Simulation summary

crystal  system  method  remark  result
amorphous gallium zinc oxide with an atomic Ga:Zn ratio of 2:1  Ga atom (neighbours O at 1.87, 1.88, 1.99 and 2.00 Å; H at 1.63 Å; nearest metal Ga at 2.89 Å; 1.63 Å from the defect) at an O vacancy holding one H (charge -1; as H on metal; the missing O was bonded to 2 Ga and 1 Zn; nearest metals Zn at 1.8 Å, Ga at 1.8 Å, Ga at 2.4 Å, Ga at 3.0 Å and Ga at 3.2 Å)  r2SCAN ΔSCF  not checked against measurements; a learned potential made the glass; it may ionize in a larger cell; metals trap two of the electrons; without the cell's charged background, about 0.2 eV higher per unit of positive charge  core-level Ga 2p binding-energy shift (relative to its element's mean in the defect-free film) -0.15 eV
amorphous multicomponent oxide with In, Ga and Zn cations in a mole ratio of 4:1:1  nearest metal to an H on metal at an O vacancy holding one H (charge -1; with two electrons trapped on metals)  r2SCAN ΔSCF  not checked against measurements; a learned potential made the glass; without the cell's charged background, about 0.2 eV higher per unit of positive charge; most sites may ionize in a larger cell; some sites aren't minima in HSE06; most sites are probably less stable than at charge +1  core-level Ga 2p binding-energy shift (relative to its element's mean in the defect-free film, mean over 4 sites where that is Ga) -0.11 eV; core-level Ga 2p binding-energy shift (relative to its element's mean in the defect-free film, lowest of 4 sites where that is Ga) -0.25 eV; core-level Ga 2p binding-energy shift (relative to its element's mean in the defect-free film, highest of 4 sites where that is Ga) -0.05 eV
amorphous multicomponent oxide with In, Ga and Zn cations in a mole ratio of 1:2:1  nearest metal to an H on metal at an O vacancy holding one H (charge +1)  HSE06 ΔSCF on r2SCAN geometries  not checked against measurements; a learned potential made the glass; without the cell's charged background, about 0.2 eV higher per unit of positive charge; some sites include a lasting rearrangement of the glass  core-level Ga 2p binding-energy shift (relative to its element's mean in the defect-free film, mean over 18 sites where that is Ga) 0.06 eV; core-level Ga 2p binding-energy shift (relative to its element's mean in the defect-free film, lowest of 18 sites where that is Ga) -0.37 eV; core-level Ga 2p binding-energy shift (relative to its element's mean in the defect-free film, highest of 18 sites where that is Ga) 0.40 eV; core-level Ga 2p binding-energy shift (relative to its element's mean in the defect-free film, mean over the 15 sites where it's bonded to 3 O and 1 H) 0.07 eV; core-level Ga 2p binding-energy shift (relative to its element's mean in the defect-free film, mean over the 3 sites where it's bonded to 4 O and 1 H) -0.01 eV; core-level Zn 2p binding-energy shift (relative to its element's mean in the defect-free film, mean over 4 sites where that is Zn) 0.17 eV
a-HfO2/a-InGaZn4O7 stack  Ga atom (bonded to 3 O at 1.84 to 1.97 Å; 1.5 Å from the defect's centre; 3.8 Å into the amorphous InGaZn4O7 from the interface) at an O vacancy (charge 0; 2.7 Å into the amorphous InGaZn4O7 from the interface) in a stack  PBEsol ΔSCF on HSE06 geometries  atoms' shifts narrowly missed their lab check; one small model of the interface  core-level Ga 2p binding-energy shift (relative to the same atom without the defect) -0.25 eV; initial-state part of the Ga 2p shift (relative to the same atom without the defect) 0.45 eV; final-state (screening) part of the Ga 2p shift (relative to the same atom without the defect) -0.70 eV